With transition-state theory on rev-vdW-DF2//r²SCAN+rVV10, we obtain for the reaction O-WF5* + AlMe3 → O-WMeF4* + AlMe2F (ligand swap with a co-reactant; following O-H* + WF6 → O-WF5* + HF; the grafted W is bonded to one O of the surface) on low-cristobalite SiO₂(101) with 4.9 single silanol groups per square nanometre (A = 1.63 nm² per surface cell) (remark: not checked against measurements; a higher saddle may lie on the way; a lower path may exist) a log10 of the rate coefficient in s⁻¹ for crossing the barrier out of the adsorbed state at 300 °C of 4.6 and a log10 of the rate coefficient in s⁻¹ for crossing the barrier out of the adsorbed state at 400 °C of 5.6.